Formula; Symmetry; Method; Remark; Result
V4CrFe3; C2; DFT (PBEsol); -; "density of states within about 0.4 eV of the Fermi level 1.113 states/eV per atom; shear modulus (Hill average) 104.9 GPa; Young's modulus (Hill average) 276.0 GPa; highest zone-centre vibration of the computed cell 337.5 cm⁻¹; Poisson's ratio (Hill average) 0.316; longitudinal speed of sound in a polycrystal 7.127 km/s"
TiMoN2; Pmmn; HSE06 hybrid DFT; doubtful: it includes the strain energy of another functional's geometry; energy of formation -1.11 eV per atom
SrLa2S2H4; I4/mmm; r2SCAN+D3(BJ)-ATM; -; "lowest optical phonon at the zone centre (negative if imaginary) 75.92 cm⁻¹; mean electronic relative permittivity 5.668; long-wavelength refractive index (mean over directions) 2.381"
TaSi5Mo2Ru4; I4/mmm; DFT-LDA; -; energy of formation -0.47 eV per atom
SnSi4GeC4; Cm; r2SCAN meta-GGA; -; energy of formation 0.15 eV per atom
Pt4NbV3; I4/mmm; optPBE-vdW; -; energy of formation -0.56 eV per atom
Nb2AuC; R-3m; DFT (PBEsol); -; bulk modulus 211 GPa
TiPtNiZn; I-4m2; DFT (PBEsol); -; volume 13.3 Å³ per atom